DFT results

DFT (r2SCAN) gives F₇LuRbY in Amm2, no. 38 a formation enthalpy of -4.17 eV/atom.